| formula | symmetry | system | method | remark | result |
|---|---|---|---|---|---|
| HfZrO4 | Pc | vacancy of O next to a vacancy of Zr, on the O site with 2 Hf + 1 Zr neighbours at a mean 2.11 Å, net spin 1 μB at charge +1 and 0 μB at charge 0, in a metastable form at charge 0 | r2SCAN meta-GGA | from an extrapolated curve; such values missed their lab check | lattice relaxation energy in charge state +1, starting from the relaxed structure of charge state 0 1.11 eV; Huang–Rhys factor for lattice relaxation after the charge-state change 0 → +1, evaluated in charge state +1 28 |
| hexagonal lanthana | - | substitutional vanadium impurity at the La site, total magnetization (μB): 3 for q = -1, 4 for q = -2, metastable minimum for q = -1 | DD-r2SCAN | it has rearranged away from the named sites; such values missed their lab check | lattice relaxation energy in charge state -1, starting from the relaxed structure of charge state -2 1.23 eV; Huang–Rhys factor for lattice relaxation after the charge-state change -2 → -1, evaluated in charge state -1 37; effective phonon energy ħΩ in charge state -1, along the -1/-2 configuration coordinate 29 meV; lattice relaxation energy in charge state -2, starting from the relaxed structure of charge state -1 1.11 eV; Huang–Rhys factor for lattice relaxation after the charge-state change -1 → -2, evaluated in charge state -2 32; effective phonon energy ħΩ in charge state -2, along the -1/-2 configuration coordinate 30 meV |
| monoclinic HfO2 | P21/c | Ca on Hf's site next to interstitial F, net spin 1 μB at charge -2 and 0 μB at charge -3, in a metastable form at charge -2 | HISS | one charge is never the lowest (negative U); such values missed their lab check | lattice relaxation energy in charge state -2, starting from the relaxed structure of charge state -3 1.65 eV; Huang–Rhys factor for lattice relaxation after the charge-state change -3 → -2, evaluated in charge state -2 47; effective phonon energy ħΩ in charge state -2, along the -2/-3 configuration coordinate 31 meV; lattice relaxation energy in charge state -3, starting from the relaxed structure of charge state -2 1.83 eV; Huang–Rhys factor for lattice relaxation after the charge-state change -2 → -3, evaluated in charge state -3 51; effective phonon energy ħΩ in charge state -3, along the -2/-3 configuration coordinate 33 meV |
| cubic Sc2O3 | Ia-3 | Mg on Sc's site, on the Sc site with 6 O neighbours at a mean 2.12 Å, net spin 2 μB at charge +1 and 1 μB at charge 0 | HSE06 hybrid DFT | the same atoms are lower as another defect; from an extrapolated curve; such values missed their lab check | lattice relaxation energy in charge state +1, starting from the relaxed structure of charge state 0 0.95 eV; Huang–Rhys factor for lattice relaxation after the charge-state change 0 → +1, evaluated in charge state +1 20 |
| zinc-blende GaP | F-43m | Sn on P's site, net spin 2 μB at charge +1 and 1 μB at charge 0 | HISS | the spin is unsure; such values missed their lab check | lattice relaxation energy in charge state +1, starting from the relaxed structure of charge state 0 0.23 eV; Huang–Rhys factor for lattice relaxation after the charge-state change 0 → +1, evaluated in charge state +1 11; effective phonon energy ħΩ in charge state +1, along the +1/0 configuration coordinate 19 meV; lattice relaxation energy in charge state 0, starting from the relaxed structure of charge state +1 0.29 eV; Huang–Rhys factor for lattice relaxation after the charge-state change +1 → 0, evaluated in charge state 0 12; effective phonon energy ħΩ in charge state 0, along the +1/0 configuration coordinate 24 meV |
| diamond-cubic germanium | Fd-3m | complex of B on a lattice site and N on a lattice site ($\mathrm{B_{Ge}}$–$\mathrm{N_{Ge}}$), spin-polarized, total moment 2 μB at charge state -2 and 1 μB at charge state -3 | HSE06 hybrid DFT | one charge is never the lowest (negative U); the spin is unsure; a lower electronic state was found; it has rearranged away from the named sites; the pair isn't bound at some charges; such values missed their lab check | lattice relaxation energy in charge state -2, starting from the relaxed structure of charge state -3 0.20 eV; Huang–Rhys factor for lattice relaxation after the charge-state change -3 → -2, evaluated in charge state -2 13; effective phonon energy ħΩ in charge state -2, along the -2/-3 configuration coordinate 15 meV; lattice relaxation energy in charge state -3, starting from the relaxed structure of charge state -2 0.13 eV; Huang–Rhys factor for lattice relaxation after the charge-state change -2 → -3, evaluated in charge state -3 10; effective phonon energy ħΩ in charge state -3, along the -2/-3 configuration coordinate 13 meV |
| diamond cubic silicon | Fd-3m | complex of Zn on a lattice site and Zn on a lattice site ($\mathrm{Zn_{Si}}$–$\mathrm{Zn_{Si}}$), spin-polarized, total moment 1 μB at charge state -1 and 0 μB at charge state -2 | HSE06 hybrid DFT | such values missed their lab check | lattice relaxation energy in charge state -1, starting from the relaxed structure of charge state -2 0.04 eV; Huang–Rhys factor for lattice relaxation after the charge-state change -2 → -1, evaluated in charge state -1 2.0; effective phonon energy ħΩ in charge state -1, along the -1/-2 configuration coordinate 21 meV; lattice relaxation energy in charge state -2, starting from the relaxed structure of charge state -1 0.06 eV; Huang–Rhys factor for lattice relaxation after the charge-state change -1 → -2, evaluated in charge state -2 2.5; effective phonon energy ħΩ in charge state -2, along the -1/-2 configuration coordinate 23 meV |
| 4H-silicon carbide | - | substitutional Y impurity at the Si site ($\mathrm{Y_{Si}}$), at the k site of Si, total magnetic moment 0 μ_B for q = +1 and 1 μ_B for q = 0 | HSE06 hybrid DFT | the spin is unsure; may be a broken-symmetry spin state; such values missed their lab check | lattice relaxation energy in charge state +1, starting from the relaxed structure of charge state 0 0.39 eV; Huang–Rhys factor for lattice relaxation after the charge-state change 0 → +1, evaluated in charge state +1 9.7; effective phonon energy ħΩ in charge state +1, along the +1/0 configuration coordinate 34 meV; lattice relaxation energy in charge state 0, starting from the relaxed structure of charge state +1 0.38 eV; Huang–Rhys factor for lattice relaxation after the charge-state change +1 → 0, evaluated in charge state 0 9.2; effective phonon energy ħΩ in charge state 0, along the +1/0 configuration coordinate 34 meV |